Computed values

Task: estimate the DFT (PBEsol) result for substitutional Cl (Cl_Ti) in the off-centre configuration in titanium disilicide in Cmcm (remark: not checked against measurements).
Answer: ΔEf relative to the most stable Cl site (Ti-rich limit set by E_f = 0 for a native defect) 3.69 eV, ΔEf relative to the most stable Cl site (Si-rich limit set by E_f = 0 for a native defect) 0.00 eV and E_f − E_f,min for Cl sites at mid-range chemical potentials 1.80 eV

Task: estimate the RPBE result for a chlorine dopant on an aluminum site in Al₃Sc in Pm3̄m, #221 (remark: not checked against measurements).
Answer: ΔEf relative to the most stable Cl site (Al-rich limit set by E_f = 0 for a native defect) 0.80 eV, ΔEf relative to the most stable Cl site (Sc-rich limit set by E_f = 0 for a native defect) 0.00 eV and E_f − E_f,min for Cl sites at mid-range chemical potentials 0.00 eV

Task: estimate the RPBE result for chlorine displaced off-center from the vanadium lattice site in vanadium trialuminide in I4/mmm (D022 structure) (remark: not checked against measurements).
Answer: ΔEf relative to the most stable Cl site (Al-rich limit set by E_f = 0 for a native defect) 0.00 eV, ΔEf relative to the most stable Cl site (V-rich limit set by E_f = 0 for a native defect) 0.62 eV and E_f − E_f,min for Cl sites at mid-range chemical potentials 0.00 eV

Q: What does RPBE give for a chlorine dopant on an aluminum site in Al₂Ti in Cmmm, #65 (Al(2b) site, setting with a < b) (remark: not checked against measurements)?
A: The ΔEf relative to the most stable Cl site (Al-rich limit set by E_f = 0 for a native defect) is 1.62 eV, the ΔEf relative to the most stable Cl site (Ti-rich limit set by E_f = 0 for a native defect) is 0.04 eV and the E_f − E_f,min for Cl sites at mid-range chemical potentials is 0.57 eV.